We ran DD-RSH-CAM on a Sb_Ga center in GaAl4Sb5 (Imm2, No. 44) and found that its transition level above valence band (+2/+1) is 0.58 eV, its transition level below conduction band (+2/+1) is 1.06 eV, its transition level above valence band (+1/0) is 0.98 eV and its transition level below conduction band (+1/0) is 0.66 eV.
We ran hybrid DFT (HSE06) on Sn on Te's site in Cs2TeI6 (Fm-3m) (remark: further charges may be stable) and found that its transition level above valence band (0/-1) is 1.70 eV and its transition level below conduction band (0/-1) is 0.07 eV.
When Al on Si's site next to Mg on Si's site in beta-Si3N4 (P63/m) is calculated with hybrid DFT (HSE06), the transition level above valence band (0/-1) is 0.53 eV, the transition level below conduction band (0/-1) is 5.24 eV, the transition level above valence band (-1/-2) is 1.38 eV, the transition level below conduction band (-1/-2) is 4.40 eV, the transition level above valence band (-2/-3) is 2.56 eV and the transition level below conduction band (-2/-3) is 3.22 eV.
We ran hybrid DFT (HSE06) on a Se_As center in Ba2MgAs2 (Cmc21, No. 36) (at (0, 0.44, 0.8), Wyckoff 4a) and found that its transition level above valence band (+1/0) is 1.44 eV and its transition level below conduction band (+1/0) is 0.02 eV.